DFT results

[r2SCAN+rVV10] hydroxylated α-Al₂O₃(0001) (15.3 bridging OH/nm²), gain peak (mostly the antisymmetric C-H stretch of CH3 bonded to O) in the infrared difference spectrum (after less before, reacting groups only, field normal to the surface, 20 cm-1 line width) of the step O-H* + Hf(OMe)4 → O-Hf(OMe)3* + MeOH, supercell cross-section 1.4 nm² (remark: not checked against measurements; the product may have lower forms): integrated absorption intensity A gained per cell, as for one IR line of equal height = 91 km/mol
[r2SCAN+rVV10] clean (100) face of silicon with p(2×2)-ordered buckled dimers, gain peak (mostly the antisymmetric C-H stretch of CH3 bonded to C; the lower in wavenumber of 2 such) in the infrared difference spectrum (after less before, reacting groups only, field normal to the surface, 20 cm-1 line width) of the step Hf(NEtMe)4 → Hf(NEtMe)3* + NEtMe*, supercell cross-section 1.2 nm² (remark: not checked against measurements; this method's intensities are noisy on Si and Ge, and weak ones by twofold or more; the product may have lower forms): integrated absorption intensity A gained per cell, as for one IR line of equal height = 12 km/mol